Computed values

cation–anion codoped Pca2₁ ZrO2 (Nb on 6.25% of cation sites, N on 3.12% of anion sites), cell and ions relaxed to zero stress, single Zr30Nb2O62N2 SQS cell, single-domain state, 1 along the long axis, 3 along P measured from the fluorite phase | r²SCAN+rVV10 (remark: not checked against measurements) | e33 -1.69 C m⁻² | e31 -2.09 C m⁻² | e32 -2.16 C m⁻² | e15 -0.35 C m⁻² | e24 0.82 C m⁻²
cleavage of the CO–NH bond in gas-phase HNCO, parent molecule: isocyanic acid | B2GP-PLYP-D3(BJ)//ωB97X-D3(BJ) (remark: not checked against measurements) | bond dissociation energy at 0 K 3.80 eV
amorphous Ga-Zn oxide (Ga:Zn = 5:1), Zn atom (bonded to 4 O; 2.44 Å from the defect) at interstitial H (charge +1; as a hydroxyl; nearest metals Zn at 2.4 Å, Ga at 2.6 Å, Ga at 2.6 Å, Zn at 2.8 Å and Zn at 2.8 Å) | DFT-r2SCAN (remark: not checked against measurements; a learned potential made the glass; without the cell's charged background, about 0.2 eV higher per unit of positive charge; with the core hole its sign may differ) | initial-state Zn 1s binding energy relative to the average for zinc in the defect-free film 0.25 eV | initial-state ΔBE(Zn 1s) vs. the same atom without the defect 0.55 eV
splitting of chemisorbed SiClN(CH3)2 into adsorbed SiN(CH3)2 and a chlorine adatom on Si-terminated C54-type TiSi2(111) | rev-vdW-DF2 | Si-Cl bond length in the transition state (breaking bond) 2.82 Å | rigid-slab imaginary frequency at the first-order saddle point, given as a positive number 75 cm⁻¹ | Q_ads^TS (Bader, net) -0.48 e | ΔZPE‡ (forward) -0.03 eV